DFT results

| Compound | Method | Density of states within about 0.2 eV of the Fermi level [states/eV per atom] | Mean Fermi velocity [10⁵ m/s] |
|---|---|---|---|
| Heusler Ga2IrLi | LDA | 0.384 | 8.251 |